Calculated properties

[DFT-r2SCAN] LaY3Al4O12 (R32): ΔE(VB1–VB2) = 0.13 eV
[DFT-HSE06] Na₄ThMo₄O₁₆ (I4₁/a): calculated direct gap E_g^dir = 5.42 eV, calculated fundamental gap including spin–orbit effects = 5.40 eV, calculated lowest direct bandgap including spin-orbit interaction = 5.40 eV